Calculated properties

Compound; Symmetry; System; Functional; Work function [eV]
CuAuBe₂; Fm-3m; (110) surface plane; r2SCAN meta-GGA; 5.06
Mo₄ReSi₃; I4/mcm; (211) surface plane; r2SCAN meta-GGA; 4.65
Hf₂O; P-31m; (11-20) surface plane; DFT (PBEsol); 3.81
Mo2P; P21/m; (10-1) surface; r2SCAN meta-GGA; 4.43
Y₃As₂Se; Immm; (010) surface plane; r2SCAN meta-GGA; 2.90
CoNi2Si6; C2/c; (13-3) surface, no spin; DFT (PBEsol); 4.93
LiCo₃Ni₄Si₁₄; C2/m; (30-1) surface plane, no spin; r2SCAN meta-GGA; 4.47
Pt₂Ag; P-3m1; (01-12) surface plane; r2SCAN+rVV10; 5.07